Calculated properties

formula, symmetry, system, method, remark, cell volume per atom [Å^3/atom]
ZnHgTe2, P3m1, -, PBEsol, -, 31.2
Sr2RuAlO6, Fm-3m, +1% isotropic strain within the (001) plane, HSE12s, not the ground state, 11.3